DFT results

non-crystalline SiO2 with 4.1 surface OH groups per square nanometer, bis(ethylcyclopentadienyl)ruthenium adsorbed on a full inhibitor layer of 1,2,4-triazole (bound by triazole + OH* → C2H2N3* + H2O; 3.4 per nm²), lateral cell area 1.45 nm², under 10 Pa of gas by transition-state theory on ωB97M-V//r2SCAN+rVV10 (remark: not checked against measurements; one patch of a glass that a learned potential made; the slab has a lower form; with estimated vibrations) → log10 θ_eq of the intact molecule at 250 °C, neglecting reactions -6.6